First-principles data

Compound  Space group  Case  Functional  Surface energy [J/m²]
HfWO4  Cmmm  (110) surface  DFT (r2SCAN)  1.5